Simulation summary

BeGeN2 [Pna21], point defect O_N by the study of a defect (r²SCAN, against HSE06's band edges) -> mid-gap defect formation energy in the most favourable chemical-potential limit 1.98 eV
Zr3WN6 [Ia-3] by r2SCAN -> density ρ 7.21 g/cm3, E_coh 6.77 eV per atom
CaZnSiO4 [Pnma] by r2SCAN -> formation energy -2.78 eV per atom
NiCd [Cmcm] by r2SCAN -> net spin moment 0.00 μB/atom
Ti3Mo2Tc2(170) surface [Cmcm] by r2SCAN -> work function 3.98 eV
Ruddlesden-Popper barium orthoplumbate(101) surface [I4/mmm] by r2SCAN -> surface energy γ 0.84 J m⁻²
Ti4V2O13 [C2/m] by r²SCAN+rVV10 -> atomic volume 12.0 Å3/atom
Na2Sc24Sb6N21 [C2/m] by r2SCAN -> formation energy -1.79 eV per atom
CsTh2P3(0001) surface [P-3m1], a different cut by r²SCAN+rVV10 (remark: may be polar) -> surface energy γ 0.96 J m⁻²
Mg3Ni20B6(110) surface [Fm-3m], spin-unpolarized by r2SCAN -> surface energy γ 2.39 J m⁻²
KNi4O8 [R-3m] by r²SCAN+U -> formation energy -0.98 eV per atom
BaCuAu [P63/mmc] by r2SCAN -> shear modulus 21 GPa, elastic modulus (E) 55 GPa
Cu3PTe4 [I-42m], (102) surface by r²SCAN+rVV10 -> surface energy γ 0.45 J m⁻²
Ir2TaGa(112) surface [I4/mmm] by learned potential, on a structure that it relaxed and DFT didn't -> H adsorption energy from a machine-learned potential (geometry optimized with that potential, not DFT) -0.45 eV
Pb3Ti2O7 [Cmc21] by r²SCAN+rVV10 -> shear modulus 15 GPa, elastic modulus (E) 43 GPa
LaAsN2 [P21/c] by r2SCAN -> density ρ 6.14 g/cm3, energy above the convex hull of competing phases 104 meV per atom, E_coh 4.92 eV per atom
ThP2O7 (thorium pyrophosphate) [P21] by r2SCAN -> net spin moment 0.00 μB/atom
Mg2Mo2C(0001) surface [P-3m1] by the study of adsorption in HSE06+D4 (starting from r²SCAN's structures) -> ΔE_C* (HSE06+D4) 3.40 eV, ΔE_O* (HSE06+D4) -1.68 eV, HSE06-D4 adsorption energy of C relative to that of O 5.08 eV
WCd7As16 [I222] by r²SCAN+rVV10 -> net spin moment 0.00 μB/atom
TiNbO3 [R-3] by r²SCAN+U -> formation energy -2.79 eV per atom
Y2CI2 [P-3m1] by rev-vdW-DF2 -> atomic volume 26.7 Å3/atom
YCr4C4 [P42/nmc] by r2SCAN -> formation energy 0.15 eV per atom
AgIr(SO4)2 [C2/m] by the study of doping limits (r²SCAN, against HSE06's band edges) -> p-type Fermi-level pinning energy above the valence-band maximum -0.56 eV
Rb2CuVSe4 [Fddd] by r²SCAN+rVV10 -> area-weighted mean surface energy from the Wulff construction 0.31 J m⁻², percentage of total facet area from the dominant form in the equilibrium morphology 45 %, degree of flatness of the equilibrium particle shape 1.23, elongation ratio of the Wulff shape 2.39, Wulff shape sphericity Ψ 0.82, energy of formation of a 5 nm nanocrystal -0.985 eV per atom